Computed values

When the aqueous cleavage of the Si-N bond of SiCl(OH)2-NHSiH3 (a cluster model of nitride with leftover Cl) by HF with H3PO4 (3 extra explicit H2O, [preassociated etchant] = 1 M, associative mechanism) is calculated with LC-ωPBE-D3(BJ)/SMD//B3LYP-D4 (remark: this method missed its lab check; the change with temperature is unreliable; ωB97M-V's Si-N barriers are far below those from measured etch rates), the log10 of the Eyring rate per bond in s⁻¹ (80 °C, 1 mol/L of preassociated etchant) is 4.4 and the log10 of the Eyring rate per bond in s⁻¹ (160 °C, 1 mol/L of preassociated etchant) is 4.0.

When the Si-N pair (Si_Zr–N_O) in monoclinic ZrO2 (charge 0, spin 1/2, on the O site with 4 Zr at a mean 2.21 Å, about C1 symmetry, nucleus: Si with 3 O at 1.65 to 1.70 Å and 1 N at 1.77 Å, part of the defect, 1.77 Å from the atom with the most spin) is calculated with HSE06 (remark: this charge is never the stable one; the isotropic part lacks core polarization), the principal ²⁹Si hyperfine value (smallest in size) is 37.8 MHz, the principal ²⁹Si hyperfine value (middle in size) is 39.0 MHz and the principal ²⁹Si hyperfine value (largest in size) is 41.3 MHz.

We ran LAK on r²SCAN geometries on a Zn atom (bonded to 5 O at 2.01 to 2.34 Å) in amorphous Ga-Zn-O with Ga:Zn = 1:5 (pristine, quenched model 5) (remark: such values missed their lab check; a learned potential made the glass; the sign means little, as η is near 1) and found that its quadrupole coupling C_Q of ⁶⁷Zn is 13.3 MHz.

We ran PBEsol at r²SCAN's lattice on the B-B pair (B_Si–B_C) in 3C-SiC (F-43m, No. 216) (3C polytype, charge 0, C3v symmetry, local vibrational mode: the only one, mostly of atoms other than the defect's B and B, 2-fold degenerate, in a phonon gap) (remark: its lab check passed, but had no case like this) and found that its harmonic wavenumber is 661 cm-1.

We ran rev-vdW-DF2 on r²SCAN+rVV10 geometries on one Cl2 molecule in amorphous-phase TiSi2O6 (lowest-energy site in one cell, centered 2.7 Å from the nearest atom of the pristine glass, shortest contact Cl–Ti 2.76 Å) (remark: not checked against measurements; a learned potential made the glass; bonds of the glass change; for the intact gas, which may also react with the glass; counted from a lower form of the glass) and found that its solution energy (from the free gas, negative if bound) is 0.11 eV.

When NH2NH adsorbed on Ru(0001) precovered with 2.0 tmm per nm² (1.02 nm² cell, tmm: trimethylenemethane) is calculated with RPBE//rev-vdW-DF2 (remark: the same calculation in rev-vdW-DF2 missed its lab check on clean surfaces), the formation energy (against NH3(g) and H2(g)) is 1.45 eV and the change in adsorption energy from the clean surface (positive if weaker) is 0.36 eV.

We ran binary-encounter-Bethe (BEB) theory on G0W0 levels//ωB97X-D3(BJ) on gaseous ZnCl(iPr-amd) (name: chloro(N,N'-diisopropylacetamidinato)zinc) (remark: not checked against measurements) and found that its total electron-impact ionization cross section at 70 eV is 32.2 Å², its total electron-impact ionization cross section at 100 eV is 31.6 Å², its total electron-impact ionization cross section at 200 eV is 25.7 Å², its total electron-impact ionization cross section at 500 eV is 15.6 Å² and its total electron-impact ionization cross section at 1000 eV is 9.60 Å².

We ran RPBE//rev-vdW-DF2 on Ta(CH3O)4(NH) adsorbed on the N-terminated (10-11) surface of ε-TaN (remark: the same calculation in rev-vdW-DF2 missed its lab check) and found that its formation energy (against Ta(s), CH4(g), H2O(g), NH3(g) and H2(g)) is 0.29 eV.

We ran r²SCAN on an H atom (neighbours Ga at 1.56 Å (which has 3 O); nearest O at 2.35 and 2.43 Å) at an O vacancy holding one H (charge -1; as H on metal; the missing O was bonded to 1 In and 2 Ga; nearest metals Ga at 1.7 Å, In at 1.8 Å, Ga at 2.2 Å, Ga at 3.2 Å and Ga at 3.3 Å) in amorphous In-Ga-O with In:Ga = 1:5 (remark: such values missed their lab check, which had only other elements; a learned potential made the glass; metals trap two of the electrons, and in HSE06 such forms are almost never as stable as charge +1) and found that its quadrupole coupling C_Q of ²H is 0.071 MHz and its field-gradient asymmetry η is 0.12.

When ClF3 on hydroxylated wurtzite ZnO(0001) (5.6 bridging OH/nm²) (0.92 intact molecules per nm²) is calculated with r²SCAN+rVV10 (remark: not checked against measurements; partly dissociated, with a bond stretched by over 18%; the slab has an unscreened polarization field; at best metastable, as a reacted form is lower in r2SCAN+rVV10; a bond of the surface opens), the adsorption energy (negative if bound) is -2.05 eV.

When an ordered monolayer of the thiol C18H38S (R-SH → RS* + ½ H2, R = octadecyl) on bare TiC(100) (3.57 molecules per nm², 1 per cell) is calculated with rev-vdW-DF2 (remark: this kind of calculation missed its lab check; such tilts were far too large), the tilt of the tails from the surface normal is 52 degrees.

When the ligand transfer F* + AlCl(CH3)2 → CH3* + AlFCl(CH3), which hands CH3 to a top Al atom (originally bonded to 2 O and 2 F) on fluorinated (0001)-oriented alpha-phase Al2O3, fluorine areal density 10.2×10¹⁴ cm⁻² (1.37 nm² slab cell) is calculated with HSE06-D3(BJ)//r²SCAN+rVV10 (remark: not checked against measurements; the starting site has a lower form), the energy of the most strongly bound state found (relative to the separated reactants) is -2.18 eV and the reaction energy (from the most strongly bound state found to the separated products) is 1.88 eV.